{"formula": "Si0.5Ge0.5(100) (2×1) reconstruction with one F on each atom of the dimers", "case": "etch step (*Ge)2(*SiF)GeF → the surface without it + GeF2(g) (GeF2 leaving, with its neighbour's F), 1.22 nm² cell", "xc": "r2SCAN+rVV10", "remark": "one random arrangement of the alloy", "zero-point correction to the activation barrier [eV]": -0.08}
{"formula": "clean Si(001)-(2×1) apart from the reaction site", "case": "reaction CH2* → CH* + H* (decomposition of an adsorbed fragment; the group's H moves to a surface Si atom that is two bonds from its site) bridging the two atoms of one dimer (Si and Si), 2.36 nm² cell", "xc": "r2SCAN+rVV10", "zero-point correction to the activation barrier [eV]": -0.18, "zero-point correction to the reaction energy [eV]": -0.08}